crystal, space group, case, functional, remark, result
P21/c ZrO2 with 3.12% of the cations replaced by In and 3.12% by Nb, -, "σ = 0, single SQS configuration, Zr30InNbO64", HSE06 hybrid DFT, -, "orientationally averaged static dielectric constant, clamped cell 19.6; lowest principal clamped static permittivity ε^S 16.4; intermediate principal static κ at fixed strain 20.4; ε_max^S (static, largest principal value) 22.2"
"one Al atom on free-standing pristine graphene, at 2% biaxial tension", -, -, RPBE on r2SCAN+rVV10 geometries, not checked against measurements, trans-sheet penetration energy barrier measured from the as-landed position 8.32 eV
unsupported 5-cation-layer Hf0.5Zr0.5O2 (101) slab cleaved from the tetragonal P42/nmc phase, -, "indices in the a, b, c = 3.6, 3.6, 5.2 Å setting, Hf/Zr alternating plane by plane, after adsorption of 1 NH3 per side per 45 Å² cell", r2SCAN+rVV10, not checked against measurements; it may have no barrier to the lower form; sensitive to the arrangement of H; only metastable, average bond length d of NH3 with 1 cation neighbor on the lower-vacuum-level side 2.35 Å; mean q_Bader of NH3 bound to 1 cation (face with lower E_vac) 0.07 e; average bond length of 2-fold coordinated O at the surface with the lower vacuum level 2.07 Å; mean Bader partial charge of O with cation coordination number 2 at the lower-vacuum-level termination -1.33 e; average bond length of 3-fold coordinated O at the surface with the lower vacuum level 2.18 Å; mean Bader partial charge of O with cation coordination number 3 at the lower-vacuum-level termination -1.34 e
bare Mo(110), -, "H2O adsorbed on a full inhibitor layer of (dimethylamino)trimethylsilane (bound by SiMe3(NMe2) → SiC5H14N* + ½ H2; 2.0 per nm²), 1.54 nm² cell", r2SCAN+rVV10, this method missed its lab check on layers' densities and losses; includes a rearrangement of the surface, "adsorption energy for molecular (undissociated) adsorption, negative if favorable -0.40 eV"
gallium-doped wurtzite ZnO (4.17% of the cation sites) with 2.08% compensating cation vacancies, -, "σ = 0, single SQS configuration, Zn45Ga2O48", r2SCAN+rVV10, -, Zn effective coordination number 4.0; average length of bonds to Zn 1.965 Å; Ga effective coordination number 4.0; average length of bonds to Ga 1.858 Å; O effective coordination number 3.9; average length of bonds to O 1.959 Å
α-cristobalite SiO2(101) slab with a surface concentration of 4.9 F atoms per nm², -, "etch step F2(g) → 2 F (near the surface, with no covalent bond to it), with none of the surface's bonds parted, where F isn't free, but shares its unpaired electron with O, 2.0 Å away (the first reaction of F2 near the Si-O back bond of (*O)SiF3; once the site has reacted with 2 HF), surface unit cell of 1.63 nm²", ωB97M-V//r2SCAN+rVV10, r2SCAN+rVV10 missed its lab check on barriers; a spin crossing wasn't calculated; another bond may react more easily; its electronic state is in doubt, "activation energy Ea, referenced to the adsorbed state 1.45 eV; transition-state energy relative to the separated reactants 1.35 eV; backward reaction barrier 0.08 eV; maximum energy climb along the reaction path, from any state to a later one 1.45 eV"
gas-phase reaction AsEt2 → AsEt + Et, -, -, a collision-limit estimate on r2SCAN-D4//PBE0-D3(BJ), not checked against measurements, "upper-bound log10 k(p→∞) at 200 °C, with k in s⁻¹ -4.7; upper-bound log10 k(p→∞) at 300 °C, with k in s⁻¹ -0.4; upper-bound log10 k(p→∞) at 400 °C, with k in s⁻¹ 2.6"
CCHCHCHCC/Al3Sc(111) with mixed Al/Sc termination, -, -, rev-vdW-DF2, this method missed its lab check, formation energy with CH4(g) and H2(g) as reference states 7.89 eV
single Cu adatom at a B-type step on Cu(111), -, -, transition-state theory on PBEsol with r2SCAN+rVV10's prefactor, "the same calculation in r2SCAN+rVV10 missed its lab check on barriers; only a scale, as the barrier is under 3 kT", Γ_hop per path on the terrace at 25 °C 2.1e+11 s⁻¹; Γ_hop per path on the terrace at 100 °C 3.2e+11 s⁻¹; Γ_hop per path on the terrace at 250 °C 5.4e+11 s⁻¹; Γ_hop per path on the terrace at 400 °C 7.2e+11 s⁻¹
amorphous InGaZnO4, -, "O atom (bonded to 1 In and 2 Ga; to 1 In, 2 Ga and 1 Zn without the defect; 2.83 Å from the defect) at an O vacancy (charge 0; the missing O was bonded to 1 In, 1 Ga and 1 Zn; nearest metals Zn at 1.6 Å, Ga at 1.9 Å, In at 1.9 Å, Ga at 2.6 Å and Ga at 3.0 Å)", LAK on r2SCAN geometries, such values missed their lab check; a learned potential made the glass, oxygen-17 quadrupolar coupling C_Q 4.30 MHz
aqueous-phase deprotonation step [Nb(C4H4O6)(OH)3(H2O)] → [NbO(C4H4O6)(OH)2]⁻ + H2O + H⁺, -, "ligand, in any protonation state: L-tartrate", r2SCAN-D4/SMD//B3LYP-D4 with 12 explicit outer waters, the same calculation in ωB97M-V/SMD missed its lab check; the method's mean absolute error on like measurements is 2.6 log units, pKa (25 °C) 3.2
amorphous indium gallium zinc oxide with an atomic ratio of In:Ga:Zn = 5:1:6, -, metal atom (of those within 4 Å) whose 1s level changes most at an O vacancy (charge +2), r2SCAN ΔSCF, not checked against measurements; a learned potential made the glass; some sites aren't minima in HSE06; some sites include a lasting rearrangement of the glass, site-to-site variation (1σ) in the In 3d core-level shift across the 8 sites where the atom in question is In 0.20 eV
a 2-atom Au cluster on bare GaN(10-10), -, "lowest form found, unreacted with the surface", DFT (PBEsol), the same calculation in r2SCAN+rVV10 missed its lab check, "energy gain per atom on clustering of isolated adatoms (positive if clustering is favorable) 0.71 eV; detachment energy of one atom to an isolated adatom 1.43 eV; per-atom energy with the bulk metal as zero 0.91 eV; E_bind per atom, free-atom reference (positive = stable) 2.83 eV"
free pair of neutral antimony and cesium atoms, -, "lowest-lying state found, measured from the free-atom dissociation limit", scalar-relativistic MP2, not checked against measurements, potential energy of interaction with the atoms 1.6 Å apart 36.63 eV; potential energy of interaction with the atoms 1.8 Å apart 17.89 eV; potential energy of interaction with the atoms 2 Å apart 8.567 eV; potential energy of interaction with the atoms 2.2 Å apart 4.027 eV; potential energy of interaction with the atoms 2.4 Å apart 1.867 eV; potential energy of interaction with the atoms 2.6 Å apart 0.880 eV
2H-MoS2 (P63/mmc) with Nb on 4.17% of the Mo sites (7.7×10²⁰ cm⁻³), -, "bulk layered crystal, periodic array of neutral dopants, at the undoped r2SCAN+rVV10 lattice", r2SCAN on r2SCAN+rVV10 geometries, not checked against measurements, Δ(E_VBM − EF) on switching on spin-orbit coupling for the pristine host in the rigid-band approximation (RBA) at the same p-type carrier density 0.000 eV
the aqueous oxidation of the Si-Si bond of Si(SiH3)2(OH)-SiH3 (a cluster model of silicon) by ClO⁻, -, "3 further explicit waters, etchant at 1 mol/L, multistep oxidation", B3LYP-D4/C-PCM, this method missed its lab check, increase in Gibbs energy at 25 °C across the pair of points setting the barrier in ωB97M-V 42.1 kJ mol⁻¹
free pair of neutral neon and yttrium atoms, -, "collision treated classically, repulsive wall only, lowest state found, as a function of relative translational energy", scalar-relativistic Hartree-Fock, not checked against measurements, diffusion cross section at 100 eV 3.15 Å²; diffusion cross section at 300 eV 1.79 Å²; diffusion cross section at 1000 eV 0.895 Å²; diffusion cross section at 3000 eV 0.403 Å²
gas-phase reaction ZnMe(hfac) → ZnMe + hfac, -, hfac: hexafluoroacetylacetonato, ωB97M-V//PBE0-D3(BJ), not checked against measurements, BDE_298 432.3 kJ mol⁻¹; Gibbs free energy of reaction at 298 K and 1 bar 379 kJ mol⁻¹; Gibbs free energy of reaction at 500 K and 1 bar 340 kJ mol⁻¹; Gibbs free energy of reaction at 700 K and 1 bar 301 kJ mol⁻¹
bare W(110), -, "reaction Ru(acac)2(CO)2 → Ru(acac)(CO)2* + acac* (Ru(acac)2(CO)2 = bis(acetylacetonato)dicarbonylruthenium), 1.48 nm² cell, gas at 10 Pa", transition-state theory on r2SCAN+rVV10, this method missed its lab check on sticking probabilities; crowded by its periodic images; the saddle covers only part of the step, log10 of the reverse rate constant in s⁻¹ at 250 °C 12.4
orthorhombic disilicon dinitride oxide, Cmc2_1, Au_Si, HSE06 hybrid DFT, -, "Au–O nearest-neighbour bond length for charge +1 1.91 Å; off-center distance of the Au dopant, charge state +1 0.40 Å; Au–O nearest-neighbour bond length for charge 0 1.95 Å; off-center distance of the Au dopant, charge state 0 0.44 Å; Au–N nearest-neighbour bond length for charge -1 1.95 Å; off-center distance of the Au dopant, charge state -1 0.48 Å"
cubic boron nitride, -, "F_N, charge state +2, free-carrier scattering neglected, defect concentration 1 × 10²⁰ cm⁻³, T = 300 K, RTA", HSE06 (partly with r2SCAN force constants) + T-matrix and Boltzmann transport, the same calculation in r2SCAN missed its lab check on dopants that give free carriers; the defect's scattering is probably a little low, phonon frequency at 50% cumulative lattice thermal conductivity 9.6 THz; phonon MFP Λ at κ_cum/κL = 50% 210 nm
gaseous SnMe3Cl, -, name: chlorotrimethyltin, ωB97M-V//ωB97X-D3(BJ), -, "E(cation, optimized) − E(cation, neutral geometry) -0.83 eV"
Cu substituting for Si at the Σ13 (510)[001] symmetric tilt grain boundary in diamond-cubic Si, -, "charge 0, one solute atom per 1.51 nm²", HSE06 hybrid DFT, not checked against measurements, "E_seg,min (from a bulk Si substitutional site, negative if bound) -0.94 eV"
pristine monoclinic HfO2(-111), -, "etch step PF3(g) → F (on 1 Hf) + PF2 (on 2 Hf and 1 O) (PF3 breaking its P-F bond), surface unit cell of 1.31 nm²", rev-vdW-DF2//r2SCAN+rVV10, not checked against measurements; the path starts from an adduct, ΔE_ads before reaction (negative if bound) -1.12 eV
In on Sn's site in free-standing monolayer SnSe (puckered), -, -, rev-vdW-DF2, not checked against measurements, E_f (q = 0) vs. solid In and α-Sn 0.39 eV
"one Cd atom on a free-standing graphene membrane with an O-substituted one-ring nanopore (6 C atoms missing, 6 rim atoms replaced by O)", -, -, RPBE on r2SCAN+rVV10 geometries, the same calculation in r2SCAN+rVV10 missed its lab check, "binding energy at the global-minimum site with respect to the free atom, positive if bound -0.14 eV; relative energy of the permeation transition state (reference: isolated atom) 1.29 eV; lowest-energy-site energy with respect to an adatom on the pristine monolayer 0.02 eV; energy change from an adatom on the pristine sheet to the transition state for crossing the sheet 1.17 eV"
rutile-phase TiO2 containing 1 Al and 1 Sb in place of Ti atoms per 8 formula units, -, "lowest-energy atomic arrangement found, Imm2 after optimization at zero stress", r2SCAN+rVV10, not checked against measurements, greatest distance of any O atom from its ideal site 0.06 Å
cubic aluminum, Fm-3m, "under uniaxial compression along [100], all other stress components relaxed", RPBE, -, compressive Cauchy stress at a compressive strain of 0.8% 0.55 GPa; compressive Cauchy stress at a compressive strain of 2% 1.39 GPa; compressive Cauchy stress at a compressive strain of 4% 2.92 GPa; compressive Cauchy stress at a compressive strain of 6% 4.48 GPa; compressive Cauchy stress at a compressive strain of 8% 6.05 GPa; compressive Cauchy stress at a compressive strain of 10% 7.54 GPa
reaction Co(iPr-amd)2(g) + AlH3(N(CH3)3)(g) → CoAl(s) + 2 CH3CN(g) + 6 C2H4(g) + 3 HCN(g) + 13/2 H2(g), -, "iPr-amd: N,N'-diisopropylacetamidinate", ωB97M-V with measured sublimation enthalpies and rev-vdW-DF2's formation energy of the solid, this method missed its lab check, reaction enthalpy at 298 K 10.03 eV
the reaction SiH4* → SiH3* + H* on Ni/Si-terminated NiSi(111) precovered with 1.9 acac per nm², -, "1.54 nm² cell, acac: acetylacetonate", harmonic transition-state theory on rev-vdW-DF2, this method missed its lab check on clean surfaces' barriers, "log10 k_fwd (s⁻¹) at 200 °C 9.5; log10 k_fwd (s⁻¹) at 300 °C 9.8; log10 k_fwd (s⁻¹) at 400 °C 10.0; common logarithm of the rate constant of the back reaction in s⁻¹ per site, at 300 °C and unit coverages 2.2; log10 γ (reaction probability per gas-phase collision with the surface, no blocking by the layer, 300 °C) -1.9"
tetragonal molybdenum disilicide, I4/mmm, "free-standing [001] NW (diameter 0.77 nm), 27 atoms per unit cell, composition Mo9Si18, T = 300 K, transport along the wire axis", r2SCAN meta-GGA, not checked against measurements, conductance in the ballistic limit 5.95 G₀; ballistic conductance per unit cross-sectional area 0.998 ×10¹⁵ S/m²; (G_bal/A)/(G_bal/A)_bulk 8.33; σ/σ_bulk (same constant τ) 6.33
the gas-phase reaction cyclo[CH2CH2CH2CH2CH2CH2CHCH] → cyclo[CH2CH2CH2CHCHCH2CHCH] + H2, -, -, r2SCAN+rVV10//PBE0-D3(BJ), not checked against measurements, reaction enthalpy at 298 K 110.6 kJ mol⁻¹